First-principles data

Nb8Sn in I4/mmm, (110) surface, 13.9 Å film
functional: MS-B86bl
density of states within about 0.2 eV of the Fermi energy: 1.196 states/eV per atom

Sb<sub>6</sub>S<sub>2</sub>Te<sub>7</sub> in P-1, neutral missing Te atom (site 2 of 4), 30-atom simulation cell
functional: SCAN+rVV10
computed largest energy gap near the Fermi level: 0.289 eV
computed energy gap between occupied and unoccupied states: 0.289 eV

Ru<sub>2</sub>Co<sub>3</sub>NiAl<sub>6</sub> in Pmmm, neutral missing Al atom (next to 6 Al, 4 Co, 2 Ni and 2 Ru), 24-atom simulation cell
functional: DFT (PBEsol)
density of states within about 0.4 eV of the Fermi energy: 0.643 states/eV per atom

MgNi<sub>2</sub>In in P4/mmm
functional: r2SCAN meta-GGA
lattice constant a: 4.253 Å
c: 3.176 Å